First-principles data

ordered LiMg0.5Cd0.5P [P-4m2] | HSE06 | volume: 18.3 Å³ per atom
V8Ta [I4/mmm] | PBEsol | volume: 13.5 Å³ per atom